DFT results

Crystal	Symmetry	Functional	Result
triclinic C₁₈H₁₃BrS	P-1	r2SCAN+rVV10	electron occupation of the 2p subshell per carbon atom 3.1; electron occupation of the 1s subshell per hydrogen atom 0.7; occupied H 1s band center relative to the valence band maximum -6.02 eV; electron occupation of the 3p subshell per sulfur atom 4.1; occupied S 3p band center relative to the valence band maximum -3.18 eV; electron occupation of the 4p subshell per bromine atom 5.1
rhombohedral Na₂BiPuO₆	R3	DFT-r2SCAN	effective hole mass parallel to the ab plane 2.6 mₑ; hole effective mass along the c axis 0.66 mₑ